Simulation summary

one Pt atom on a free-standing octahedral (1T) HfSe$_{2}$ monolayer missing one Se atom from its upper face (at its adsorption site for approach from above, sheet supercell of 47 atoms) was studied in r²SCAN+rVV10, where its highest occupied level relative to vacuum on the atom side equals -5.95 eV and its energy of the lowest unoccupied state referenced to the atom-side vacuum level equals -4.84 eV.

Within r²SCAN+rVV10, one Cu atom on suspended single-layer 1H-MoSe$_{2}$ with one O substituting for Se on the upper side (at its adsorption site for approach from above, sheet supercell of 81 atoms) is found to have a highest occupied level relative to vacuum on the atom side of -4.35 eV and an energy of the lowest unoccupied state referenced to the atom-side vacuum level of -4.06 eV.

single Fe atom on freestanding monolayer h-BN with a tetravacancy (one N and its three nearest neighbours missing) (adsorption site, 68-atom periodic sheet) was studied in HSE06+rVV10 on r²SCAN+rVV10 geometries, where its highest occupied level relative to vacuum on the atom side equals -6.52 eV and its energy of the lowest unoccupied state referenced to the atom-side vacuum level equals -4.60 eV.

Within HSE06+rVV10 on r²SCAN+rVV10 geometries, one hafnium atom on an unsupported 1H-WS$_{2}$ monolayer with a pair of sulfur vacancies stacked directly above one another in the two faces (adsorption site, 79-atom periodic sheet) is found to have a highest occupied level relative to vacuum on the atom side of -5.51 eV and an energy of the lowest unoccupied state referenced to the atom-side vacuum level of -3.69 eV.

Within HSE06+rVV10 on r²SCAN+rVV10 geometries, single Mn adatom on a free-standing pristine 1T-PtSe$_{2}$ monolayer (adsorption site, 48-atom periodic sheet) is found to have a highest occupied level relative to vacuum on the atom side of -5.09 eV and an energy of the lowest unoccupied state referenced to the atom-side vacuum level of -4.22 eV.

Within r²SCAN+rVV10, lone titanium adatom on suspended monolayer 1H-MoS$_{2}$ with one Mo vacancy and its entire first S coordination shell of six atoms also vacant (adsorption site, 74-atom periodic sheet) is found to have a highest occupied level relative to vacuum on the atom side of -5.83 eV and an energy of the lowest unoccupied state referenced to the atom-side vacuum level of -5.68 eV.

Within r²SCAN+rVV10, single Ru atom on S-deficient freestanding monolayer 1H-WS$_{2}$, two neighbouring S atoms removed from the top surface (at its adsorption site for approach from above, sheet supercell of 79 atoms) is found to have a highest occupied level relative to vacuum on the atom side of -5.29 eV and an energy of the lowest unoccupied state referenced to the atom-side vacuum level of -4.41 eV.

Within r²SCAN+rVV10, one Sc atom on a free-standing octahedral (1T) PtSe$_{2}$ monolayer missing one Se atom from its upper face (at its adsorption site for approach from above, sheet supercell of 47 atoms) is found to have a highest occupied level relative to vacuum on the atom side of -5.21 eV and an energy of the lowest unoccupied state referenced to the atom-side vacuum level of -5.13 eV.

single Mn adatom on a free-standing pristine 1T-HfSe$_{2}$ monolayer (adsorption site, 48-atom periodic sheet) was studied in HSE06+rVV10 on r²SCAN+rVV10 geometries, where its highest occupied level relative to vacuum on the atom side equals -4.99 eV and its energy of the lowest unoccupied state referenced to the atom-side vacuum level equals -4.58 eV.

W adatom on free-standing 1H-MoS$_{2}$ monolayer with a θ = 21.8° 5-7 tilt GB featuring S-S bonds (adsorption site, 120-atom periodic sheet) was studied in r²SCAN+rVV10 (remark: the cell has a second, opposite boundary; the spin state depends on the k-mesh), where its highest occupied level relative to vacuum on the atom side equals -5.50 eV and its energy of the lowest unoccupied state referenced to the atom-side vacuum level equals -5.43 eV.

one Zr atom on substrate-free monolayer 1H-WS$_{2}$ with one vacant W site (adsorption site, 80-atom periodic sheet) was studied in HSE06+rVV10 on r²SCAN+rVV10 geometries, where its highest occupied level relative to vacuum on the atom side equals -6.07 eV and its energy of the lowest unoccupied state referenced to the atom-side vacuum level equals -5.52 eV.

one Fe atom on free-standing monolayer 1H-MoS2 with a 21.8° tilt boundary of pentagons and heptagons, with Mo-Mo bonds (where it lands, in a periodic sheet of 120 atoms) was studied in r²SCAN+rVV10 (remark: the cell has a second, opposite boundary), where its highest occupied level relative to vacuum on the atom side equals -5.44 eV and its energy of the lowest unoccupied state referenced to the atom-side vacuum level equals -5.25 eV.

single Au adatom on a free-standing pristine 1T-PtSe$_{2}$ monolayer (adsorption site, 48-atom periodic sheet) was studied in r²SCAN+rVV10 (remark: the spin state depends on the k-mesh), where its highest occupied level relative to vacuum on the atom side equals -5.24 eV and its energy of the lowest unoccupied state referenced to the atom-side vacuum level equals -4.93 eV.

Pt adatom on free-standing 1H-MoS$_{2}$ monolayer with a θ = 21.8° 5-7 tilt GB featuring S-S bonds (adsorption site, 120-atom periodic sheet) was studied in HSE06+rVV10 on r²SCAN+rVV10 geometries (remark: the cell has a second, opposite boundary), where its highest occupied level relative to vacuum on the atom side equals -5.74 eV and its energy of the lowest unoccupied state referenced to the atom-side vacuum level equals -5.27 eV.

one V atom on free-standing single-layer h-BN with a tetravacancy (one N and its three neighbours) where O replaces each of the 6 rim atoms (adsorption site, 68-atom periodic sheet) was studied in HSE06+rVV10 on r²SCAN+rVV10 geometries, where its highest occupied level relative to vacuum on the atom side equals -2.90 eV and its energy of the lowest unoccupied state referenced to the atom-side vacuum level equals -1.67 eV.

Within HSE06+rVV10 on r²SCAN+rVV10 geometries, one titanium atom on an unsupported 1H-WSe$_{2}$ monolayer with a pair of selenium vacancies stacked directly above one another in the two faces (adsorption site, 79-atom periodic sheet) is found to have a highest occupied level relative to vacuum on the atom side of -5.19 eV and an energy of the lowest unoccupied state referenced to the atom-side vacuum level of -3.55 eV.

one K atom on free-standing monolayer 1H-WS2 with two S vacancies, one in each face and as close as they can be (where it lands, in a periodic sheet of 79 atoms) was studied in r²SCAN+rVV10, where its highest occupied level relative to vacuum on the atom side equals -4.19 eV and its energy of the lowest unoccupied state referenced to the atom-side vacuum level equals -3.74 eV.

Within HSE06+rVV10 on r²SCAN+rVV10 geometries, one Ti atom on free-standing pristine monolayer 1H-WS2 (where it lands, in a periodic sheet of 81 atoms) is found to have a highest occupied level relative to vacuum on the atom side of -3.93 eV and an energy of the lowest unoccupied state referenced to the atom-side vacuum level of -3.40 eV.

one Mn atom on free-standing monolayer 1H-MoSe2 with one Se vacancy in the upper face (where it lands from above, in a periodic sheet of 80 atoms) was studied in HSE06+rVV10 on r²SCAN+rVV10 geometries, where its highest occupied level relative to vacuum on the atom side equals -5.61 eV and its energy of the lowest unoccupied state referenced to the atom-side vacuum level equals -3.95 eV.

Within r²SCAN+rVV10, Cu adatom on a free-standing 1H-MoTe$_{2}$ monolayer containing a single top-layer Te vacancy (at its adsorption site for approach from above, sheet supercell of 62 atoms) is found to have a highest occupied level relative to vacuum on the atom side of -4.75 eV and an energy of the lowest unoccupied state referenced to the atom-side vacuum level of -4.31 eV.

Within HSE06+rVV10 on r²SCAN+rVV10 geometries, free-standing h-BN monolayer with one B vacancy and one W adatom, at 4% biaxial tensile strain (adsorption site, 71-atom periodic sheet) is found to have a highest occupied level relative to vacuum on the atom side of -4.57 eV and an energy of the lowest unoccupied state referenced to the atom-side vacuum level of -1.81 eV.

Within r²SCAN+rVV10, single Co adatom on a free-standing pristine 1T-HfSe$_{2}$ monolayer (adsorption site, 48-atom periodic sheet) (remark: the spin state depends on the k-mesh) is found to have a highest occupied level relative to vacuum on the atom side of -4.95 eV and an energy of the lowest unoccupied state referenced to the atom-side vacuum level of -4.80 eV.

one Sn atom on a free-standing octahedral (1T) PtSe$_{2}$ monolayer missing one Se atom from its upper face (at its adsorption site for approach from above, sheet supercell of 47 atoms) was studied in r²SCAN+rVV10, where its highest occupied level relative to vacuum on the atom side equals -5.51 eV and its energy of the lowest unoccupied state referenced to the atom-side vacuum level equals -5.01 eV.

single Fe atom on Se-deficient freestanding monolayer 1H-WSe$_{2}$, two neighbouring Se atoms removed from the top surface (at its adsorption site for approach from above, sheet supercell of 79 atoms) was studied in r²SCAN+rVV10, where its highest occupied level relative to vacuum on the atom side equals -4.63 eV and its energy of the lowest unoccupied state referenced to the atom-side vacuum level equals -4.06 eV.